compound  symmetry  theory  remark  formation energy [eV/atom]
BaCu2TiS4  I222  SCAN  doubtful: it includes the strain energy of another functional's geometry  -1.3
ordered Mg<sub>0.125</sub>Zn<sub>0.875</sub>S<sub>0.875</sub>Se<sub>0.125</sub>  P3m1  PET-MAD-S 1.6 (machine-learned potential)  -  -1.1
CdO<sub>4</sub>Sr<sub>3</sub>  Pm-3m  MACE-MPA-0 (machine-learned potential)  -  -2.4
CoFe<sub>4</sub>IrSi<sub>2</sub>  P-4m2  HSE  doubtful: it includes the strain energy of another functional's geometry  -0.3